{"formula": "TiCoPdGa", "sg": "F-43m", "case": "Hg substituting for Ga, 1 in 8", "xc": "PBEsol+DMFT", "largest lasting moment of a d shell in the paramagnet [μB]": 0.652, "largest instantaneous moment of a d shell [μB]": 1.592}
{"formula": "(10-10)-oriented CeSn surface", "sg": "#194", "case": "3.8 Å film", "xc": "DFT-HSE06", "density of states within about 0.2 eV of the Fermi level [states/eV per atom]": 1.064}
{"formula": "(0 1 0)-oriented AlGa2P2Sb surface", "sg": "#8", "case": "6.0 Å film", "xc": "PBEsol+D3(BJ)", "electron affinity [eV]": 5.0}
{"formula": "PdNiAu6", "sg": "I4/mmm", "case": "(100) surface, 4.0 Å film", "xc": "HISS", "density of states within about 0.2 eV of the Fermi level [states/eV per atom]": 0.251, "largest spin moment on one atom [μB]": 1.001}
{"formula": "C5Nb2Ta4", "sg": "#12", "case": "chlorine-on-carbon substitution (ClC) (site 3 of 3), 6.67% Cl", "xc": "DFT (LDA)", "density of states within about 0.4 eV of the Fermi level [states/eV per atom]": 0.342}
{"formula": "Co2FeSi", "sg": "#225", "case": "rhenium-on-silicon substitution (ReSi), 1 in 8", "xc": "DFT-HSE06", "density of states within about 0.4 eV of the Fermi level [states/eV per atom]": 0.191, "spin polarisation near the Fermi level [%]": 58.11, "net spin moment of the cell [μB]": 49, "largest spin moment on one atom [μB]": 3.324}
{"formula": "(1 0 0)-oriented Ge2LaNiRu surface", "sg": "#119", "case": "10.2 Å film", "xc": "DFT (LDA)", "remark": "doubtful: it includes the strain energy of another functional's geometry", "surface energy [J/m²]": 1.6}
{"formula": "Zr3O", "sg": "R-3c", "xc": "HLE17", "density of states within about 0.4 eV of the Fermi level [states/eV per atom]": 0.708}
{"formula": "Cs2LiMnO4", "sg": "#36", "case": "chlorine-on-oxygen substitution (ClO) (site 2 of 3), 1 in 16", "xc": "DFT-PBEsol", "net spin moment of the cell [μB]": 9, "largest spin moment on one atom [μB]": 2.134}
{"formula": "Ge2Hf3", "sg": "#127", "case": "calcium-on-hafnium substitution (CaHf) (4-fold site), 1 in 18", "xc": "DFT-r2SCAN", "density of states within about 0.4 eV of the Fermi level [states/eV per atom]": 0.566}
{"formula": "AgAu4Mn", "sg": "#123", "xc": "DFT-PBEsol", "remark": "not the ground state", "volume [Å³ per atom]": 17}
{"formula": "(0 0 1)-oriented N4Ti4V surface", "sg": "#87", "case": "4.2 Å film", "xc": "r2SCAN+D3(BJ)", "surface energy [J/m²]": 2.1}
{"formula": "Zn6S2SeTe3", "sg": "Cm", "xc": "PET-OMat-S (machine-learned potential)", "volume [Å³ per atom]": 25}
{"formula": "CuEu4Ga8Zn7", "sg": "#121", "xc": "PET-OMat-S (machine-learned potential)", "remark": "not the ground state", "energy of formation [eV per atom]": -0.4}
{"formula": "Sr6Sb3O2", "sg": "I4/mmm", "case": "(101) surface, 4.9 Å film", "xc": "AM05", "density of states within about 0.2 eV of the Fermi level [states/eV per atom]": 0.705}
{"formula": "(0 0 1)-oriented alpha-BaCu2S2 surface", "case": "10.2 Å film", "xc": "DFT-PBEsol", "electron affinity [eV]": 2.1}
{"formula": "Al4Au8Y", "sg": "#2", "case": "neutral yttrium antisite on the gold site (YAu) (next to 4 Al, 5 Au and 1 Y), 26-atom cell", "xc": "DFT-HSE06", "density of states within about 0.4 eV of the Fermi level [states/eV per atom]": 0.266}
{"formula": "Si4Ti2V3", "sg": "#14", "xc": "TM", "density of states within about 0.4 eV of the Fermi level [states/eV per atom]": 0.525}
{"formula": "CsCl-type InRh", "sg": "#221", "case": "zirconium-on-indium substitution (ZrIn), 12.5% Zr", "xc": "MS1", "density of states within about 0.4 eV of the Fermi level [states/eV per atom]": 0.506}
{"formula": "AlC3Ta4", "sg": "#194", "case": "phosphorus-on-carbon substitution (PC) (site 2 of 2), 16.7% P", "xc": "DFT (LDA)", "density of states within about 0.4 eV of the Fermi level [states/eV per atom]": 0.334}
{"formula": "ZrSe3 (zirconium triselenide)", "sg": "#11", "case": "zinc-on-selenium substitution (ZnSe) (site 2 of 3), 1 in 24", "xc": "r2SCAN+rVV10", "remark": "doubtful: a label or description may not fit the structure that was computed", "mean distance from the doped site to its nearest neighbour [Å]": 2.397}
{"formula": "Al2BP3", "sg": "Cm", "xc": "DFT (LDA)", "calculated widest gap near the Fermi level [eV]": 0.865, "calculated gap between filled and empty levels [eV]": 0.865}
{"formula": "Cl4KOOs", "sg": "#12", "xc": "rVV10", "remark": "doubtful", "net moment [μB per atom]": 0.1}
{"formula": "(11-20)-oriented CuNiYZn surface", "sg": "#160", "case": "6.2 Å film", "xc": "DFT (LDA)", "remark": "doubtful: it includes the strain energy of another functional's geometry", "surface energy [J/m²]": 1.6}